First-principles data

[HSE06 + transition-state theory with a kT/h prefactor] a Si dangling bond (backed by three C) near the interface of SiO2 on 4H-SiC(1-100), 0.2 Å into the 4H-SiC from interface 1, total charge 0, reaction: Si• + H2O → Si-OH + H (remark: one path at one site in one model; the products have a lower arrangement; not checked against measurements): log10 of the backward rate constant in s⁻¹, including ZPE correction, at 125 °C = 4.9, log10 of the backward rate constant in s⁻¹, including ZPE correction, at 400 °C = 8.4